Calculated properties

[r2SCAN+rVV10] Si(100)-(2×1) surface with every surface dimer terminated by one F per atom, etch step (*O)2(*SiF)SiF + F(g) → (*O)(*SiF)SiF2 + *O• (F• breaking the Si-O back bond, from the Si side; O inserted in two of its back bonds), 1.18 nm² cell (remark: other bonds change too): length of the newly formed Si-F bond in the product = 1.58 Å
[r2SCAN+rVV10] hydroxylated α-cristobalite SiO₂(101) (4.9 OH/nm², single silanols), etch step (*O)3Si(NH2) + HF(g) → (*O)2SiF(NH2) + *OH (HF breaking the Si-O back bond), 1.63 nm² cell: length of the newly formed Si–F bond in the product = 1.60 Å, length of the newly formed O–H bond in the product = 0.96 Å